amorphous In-Ga-Zn oxide (In:Ga:Zn = 2:1:3), Zn atom (bonded to 4 O at 1.99 to 2.10 Å), defect-free, quenched sample 6
functional: r²SCAN with semicore states
remark: such values missed their lab check; a learned potential made the glass
quadrupole coupling C_Q of ⁶⁷Zn: -22.1 MHz